First-principles data

* FeGeSiO<sub>6</sub> (P2): PBEsol total magnetic moment per atom 0.44 Bohr magnetons per atom
* FeCoPtNi (Pmmm), (001) biaxial strain, ε = -2%: PET-OMat-S (machine-learned potential) E(ε) − E(0) 9.148 meV per atom, half-trace of the in-plane stress tensor (compression negative) -6.195 GPa
* ordered Sn<sub>0.25</sub>Si<sub>0.75</sub>O<sub>2</sub> (C2): r2SCAN (remark: doubtful) directionally averaged hole effective mass (harmonic mean) 4.275 m_0
* MgZnSn2O6 (R3): MACE-MPA-0 (machine-learned potential) (remark: without LO-TO splitting) highest-frequency Γ mode without LO–TO splitting 666 1/cm
* ordered Ge<sub>0.5</sub>Si<sub>0.5</sub>P (P3m1): PET-OMat-S+D3(BJ) (machine-learned potential) formation energy per atom -0.04 eV/atom
* Ni<sub>5</sub>Pd<sub>3</sub> (I4/mmm), (001) biaxial strain, ε = +0.5%: PBE cell volume per atom 12.8 Å3/atom
* TiVO<sub>3</sub> (R-3): MACE-MPA-0 (machine-learned potential) (remark: not the ground state) cell volume per atom 10.9 Å3/atom
* Mg<sub>2</sub>SiGeN<sub>4</sub> (Pc), (010) biaxial strain, ε = -0.75%: PBE+D3 E(ε) − E(0) 1.201 meV per atom, half-trace of the in-plane stress tensor (compression negative) -2.252 GPa